Crystal; Space group; System; Functional; Atomic volume [Å³/atom]
Sr2SSe; P4/mmm; -0.75% biaxial strain in the (110) plane; PBEsol; 28